Computed values

Calculations on gaseous BCl2(OH2) (name: aquadichloroboron) with ωB97M-V//ωB97X-D3(BJ) yield a B 2p AO contribution to the ionized MO (vertical ionization) of 37 %, a Cl 3p AO contribution to the ionized MO (vertical ionization) of 23 %, a B 2s AO contribution to the ionized MO (vertical ionization) of 21 %, a proportion of the orbital losing an electron on vertical ionization that is not described by the free atoms' occupied shells of 12 % and a root-mean-square radius of the orbital emptied on vertical ionisation of 1.7 Å.

With HSE06 on r²SCAN geometries, we obtain for an In atom (bonded to 5 O at 2.04 to 2.26 Å) in a-InGaZnO (In:Ga:Zn = 4:2:3) (defect-free quenched configuration #1) (remark: such values missed their lab check, which had only other elements; a learned potential made the glass) a ¹¹⁵In nuclear quadrupole coupling constant (C_Q) of -336 MHz.

With transition-state theory on optB88-vdW//r²SCAN+rVV10, we obtain for the reaction N-H* + MoO2(acac)2 → N-MoO(OH)(acac)2* (MoO2(acac)2 = bis(acetylacetonato)dioxomolybdenum) on non-crystalline Si3N4 with 4.3 surface NH2 and 4.3 surface NH per square nanometer (2.33 nm² supercell, gas pressure 10 Pa) (remark: r2SCAN+rVV10 missed its lab check on sticking probabilities; its edge-sharing tetrahedra may be unusually reactive; one patch of a glass that a learned potential made; the slab has a lower form; with estimated vibrations) a log10 k_fwd (k_fwd in s⁻¹, adsorbed reactant) at 250 °C of 4.7.

Calculations on an O interstitial (O(i)) in diamond cubic silicon (charge 0, C2 symmetry, local vibrational mode: the highest of 2, an asymmetric Si-O-Si stretch) with r2SCAN yield a ν_harm of 1160 1/cm, a harmonic frequency calculated in the 64-atom host supercell with one k-point of 1138 1/cm and a ¹⁸O-labelled mode wavenumber in the harmonic approximation (label replacing the ¹⁶O of the defect) of 1107 1/cm.

With optB88-vdW//rev-vdW-DF2, we obtain for the TaN(10-11) surface reaction Ta(NH3)F5* → Ta(NH2)F5* + H* (ε phase, N-terminated slab) (remark: the same calculation in rev-vdW-DF2 missed its lab check; the barrier may be far too high, as the path may not begin at the reactant's lowest pose) a reaction barrier measured from the adsorbed reactant of 1.69 eV.

Calculations on a boron–nitrogen divacancy (VB–VN) in h-boron nitride (P63/mmc) (at the measured lattice, charge -1, spin 1/2, about C2v symmetry, nucleus: B with 3 N at 1.44 to 1.47 Å, 2.87 Å from the atom with the most spin, mean of 2 alike) with PBEsol on HSE06 geometries yield an isotropic hyperfine parameter a for ¹¹B of -1.07 MHz, a dipolar hyperfine coupling T of ¹¹B (A∥ = a_iso + 2T) of 0.69 MHz, a boron-11 quadrupole coupling constant (QCC) of 3.35 MHz and a site spin magnetisation (Voronoi-cell integration) of -0.002 electrons.

With r²SCAN + Landauer transport, we obtain for the Σ7 (21-30)[0001] symmetric tilt grain boundary in hcp Ru (remark: this method missed its lab check) a RA of 0.577 fΩ m², a mean electron reflection probability of 45.8 % and a Landauer conductance per unit cross-sectional area of 0.7939 ×10¹⁵ S/m².

With rev-vdW-DF2//r²SCAN+rVV10, we obtain for the reaction MoO2Cl2 → MoO2Cl* + Cl* at a full inhibitor layer of butanal (bound by butanal → C4H7O* + ½ H2; 4.0 per nm²), less one molecule per cell, on clean tungsten (110) surface (cell footprint 1.48 nm²) (remark: not checked against measurements; an unconfirmed saddle) a transition-state level, with the zero of energy at the separated reactants of -3.57 eV and an activation barrier from the adsorbed state of 0.10 eV.

With ωB97X-D3(BJ), we obtain for gaseous SiMe(NCO)⁺ (doublet, cation of: (isocyanato)(methyl)silicon) a zero-point vibrational energy of 1.368 eV, a lowest normal-mode frequency (harmonic) of 76 1/cm and an ω_max (harmonic) of 3194 1/cm.

Calculations on the aqueous oxidation of the Si-Si bond of SiH(GeH3)(SiH3)-SiH3 (a cluster model of SiGe) by H2O2 (3 further explicit waters, etchant at 1 mol/L, an alternative to the lowest path found, one-step oxidation) with ωB97M-V/SMD//B3LYP-D4 (remark: this method missed its lab check) yield an overall free-energy barrier ΔG‡ (25 °C, largest climb from the reactants or any earlier minimum) of 142.2 kJ/mol.

With LAK on r²SCAN geometries, we obtain for an O vacancy (charge +1; the missing O was bonded to 1 In and 3 Zn; nearest metals Zn at 1.3 Å, Zn at 1.7 Å, Zn at 2.3 Å, In at 2.6 Å and Zn at 3.3 Å) in amorphous ternary oxide containing indium and zinc in a mole ratio of 1 to 5 (remark: not checked against measurements; a learned potential made the glass; it may ionize in a larger cell; this form is never the stable one in HSE06) an rms width of the whole ESR spectrum from In, Ga and H hyperfine coupling of 8.7 mT, a standard deviation of the complete electron paramagnetic resonance line shape from hyperfine coupling to all indium, gallium and hydrogen nuclei but the single largest contributor of 2.9 mT and a fractional spin participation ratio in a supercell of approximately 150 atoms of 0.073.

Calculations on the reaction O-H* + Hf(MeCp)2Me(OMe) → O-Hf(MeCp)2(OMe)* + CH4 (Hf(MeCp)2Me(OMe) = methoxo(methyl)bis(methylcyclopentadienyl)hafnium) at a full inhibitor layer of (dimethylamino)trimethylsilane (bound by SiMe3(NMe2) + H* → SiC3H9* + C2H7N; 2.5 per nm²) on a-HfO2 with a surface OH coverage of 6.7 per nm² (cell footprint 1.19 nm²) with HSE06-D3(BJ)//r²SCAN+rVV10 (remark: not checked against measurements; a surface atom is drawn up, over an unknown barrier; one patch of a glass that a learned potential made) yield a reaction energy before product desorption, relative to the separated reactants of -0.32 eV and a reaction energy to the fully separated products, referenced to the separated reactants of -0.51 eV.